{"compound": "clean monoclinic HfO2(-111) surface", "system": "surface Hf atom (bonded to 6 O, and to N of the adsorbate; 1.1 Å below the adsorbate-free surface's top heavy atom) beside intact adsorbed SiMe3(NHSiMe3), coverage 0.76 per nm²", "method": "r²SCAN on r²SCAN+rVV10 geometries", "remark": "at best metastable, as a reacted form is lower", "ground-state Bader charge of Hf [e]": 2.65, "final-state Bader charge of Hf, including the core-hole charge [e]": 2.77}